{"compound": "HgCd4Se2Te3", "space_group": "R3m", "method": "HSE06", "conduction-band effective mass [m_0]": 0.08}
{"compound": "HfCoNiSi2", "space_group": "I-4m2, No. 119", "method": "HSE06", "DOS within ~0.2 eV of EF [states/eV per atom]": 0.230, "spin polarisation of the electronic states near the Fermi level [%]": 14.44, "Voigt–Reuss–Hill shear modulus [GPa]": 101.0, "aggregate Young's modulus Y (VRH) [GPa]": 254.7, "c11 [GPa]": 287.8, "c12 [GPa]": 108.2}
{"compound": "Hf2ZrGa3Al6", "space_group": "Fmmm", "system": "+1.6% biaxial strain in the (001) plane", "method": "HSE06", "calculated VBM–CBM gap [eV]": 0.00}
{"compound": "Ba2CdWO6", "space_group": "I4/m, No. 87", "system": "pressurized to 6 GPa", "method": "r2SCAN", "atomic volume [Å³ per atom]": 14.0}